[r2SCAN+rVV10] Ca-La-Zn compound Ca2LaZn (space group I4/mmm, #139): shear modulus μ = 18 GPa, Young's modulus E = 44 GPa